First-principles data

ZnSiO3 in P-1 by HISS => lowest zone-center optical phonon frequency (negative if imaginary) 84.87 cm⁻¹
Ag2PbS3 in No. 36, lattice fixed to that of Ag2GeS3 by SevenNet-0 (machine-learned potential) (remark: doubtful: this method may have relaxed the cell to another structure than the given one) => lowest zone-center optical phonon frequency (negative if imaginary) 16.23 cm⁻¹
InGa2AlSb4 in I-4, +3% uniaxial strain along [110] by PET-MAD-S 1.6 (machine-learned potential) => lowest zone-center optical phonon frequency (negative if imaginary) 53.54 cm⁻¹
Ti2VSn in No. 123 by DFT-PBEsol => lowest zone-center optical phonon frequency (negative if imaginary) 161.5 cm⁻¹, phonon-limited in-plane resistivity ρab at 300 K 45.54 μΩ-cm, ρph(300 K) along c 53.17 μΩ-cm, λe-ph 0.585, electronic mean free path at T = 300 K 2.917 nm
SiGeN2O in P1, +1.5% biaxial strain in the (001) plane, other dimensions held by DFT-PBEsol => lowest zone-center optical phonon frequency (negative if imaginary) 142.1 cm⁻¹
AsSeCl in No. 156 by rev-vdW-DF2 => lowest zone-center optical phonon frequency (negative if imaginary) 106.5 cm⁻¹, average lattice thermal conductivity at 300 K 3.753 W m⁻¹ K⁻¹, κph(300 K) perpendicular to the c axis 5.004 W m⁻¹ K⁻¹, lattice thermal conductivity (κxx + κyy + κzz)/3 at 300 K with one isotope per element 3.788 W m⁻¹ K⁻¹
Cu2ZnCdV2O8 in No. 12, +4.5% (001) biaxial strain by r²SCAN+D3(BJ)-ATM => lowest zone-center optical phonon frequency (negative if imaginary) -42.13 cm⁻¹, average high-frequency dielectric constant 5.765, n_avg (long-wavelength limit, mean over directions) 2.401
Sc2RuZn2 in No. 139 by DFT-HSE06 => lowest zone-center optical phonon frequency (negative if imaginary) 104.6 cm⁻¹
SrCaAuAs in No. 216 by BEEF-vdW => lowest zone-center optical phonon frequency (negative if imaginary) 67.31 cm⁻¹
Ba2OsBiO6 in R-3, at 6 GPa by DFT-PBEsol (remark: not the ground state) => lowest zone-center optical phonon frequency (negative if imaginary) 50.13 cm⁻¹
ScLaPt2Al2 in No. 164 by DFT-HSE06 => lowest zone-center optical phonon frequency (negative if imaginary) 65.21 cm⁻¹
CdPbF6 in R-3 by DFT-r2SCAN => lowest zone-center optical phonon frequency (negative if imaginary) 91.58 cm⁻¹, average high-frequency dielectric constant 2.519, n_avg (long-wavelength limit, mean over directions) 1.587, signed birefringence (nε − nω) 0.033